Calculated properties

Y4C3 (I-43d) was studied in r²SCAN, where its pressure coefficient of the highest-frequency mode equals 3.4 cm-1/GPa, its Grueneisen coefficient of the highest-lying vibrational mode equals 0.52, its γ_min for phonon modes with ω ≥ 50 cm-1 equals 0.1 and its modulus of volume elasticity equals 82 GPa.

InO6Y3 (R-3, rhombohedral) was studied in r²SCAN, where its pressure coefficient of the highest-frequency mode equals 5.5 cm-1/GPa, its Grueneisen coefficient of the highest-lying vibrational mode equals 1.37, its γ_min for phonon modes with ω ≥ 50 cm-1 equals -0.7 and its modulus of volume elasticity equals 153 GPa.

Within r²SCAN, anti-bixbyite beryllium nitride is found to have a pressure coefficient of the highest-frequency mode of 4.7 cm-1/GPa, a Grueneisen coefficient of the highest-lying vibrational mode of 1.07, a γ_min for phonon modes with ω ≥ 50 cm-1 of 0.23 and a modulus of volume elasticity of 227 GPa.

AsInTeZn (R3m, rhombohedral) was studied in r2SCAN+rVV10, where its pressure coefficient of the highest-frequency mode equals 5.8 cm-1/GPa, its Grueneisen coefficient of the highest-lying vibrational mode equals 1.39, its γ_min for phonon modes with ω ≥ 50 cm-1 equals 0.8 and its modulus of volume elasticity equals 56 GPa.

Ca2O6SbSc (P2_1/c, monoclinic) was studied in r²SCAN, where its pressure coefficient of the highest-frequency mode equals 5.6 cm-1/GPa, its Grueneisen coefficient of the highest-lying vibrational mode equals 1.22, its γ_min for phonon modes with ω ≥ 50 cm-1 equals 0.7 and its modulus of volume elasticity equals 163 GPa.

Bi2Ge3O9 (P63/m) was studied in r²SCAN, where its pressure coefficient of the highest-frequency mode equals 4.5 cm-1/GPa, its Grueneisen coefficient of the highest-lying vibrational mode equals 0.25, its γ_min for phonon modes with ω ≥ 50 cm-1 equals -1.6 and its modulus of volume elasticity equals 50 GPa.

Within r²SCAN, CMgNa3O7P (P2_1/m, monoclinic) is found to have a pressure coefficient of the highest-frequency mode of 6.2 cm-1/GPa, a Grueneisen coefficient of the highest-lying vibrational mode of 0.27, a γ_min for phonon modes with ω ≥ 50 cm-1 of -0.9 and a modulus of volume elasticity of 67 GPa.

Within r²SCAN, wurtz-stannite CdCu2S4Si is found to have a pressure coefficient of the highest-frequency mode of 7.2 cm-1/GPa, a Grueneisen coefficient of the highest-lying vibrational mode of 1.11, a γ_min for phonon modes with ω ≥ 50 cm-1 of -1.6 and a modulus of volume elasticity of 80 GPa.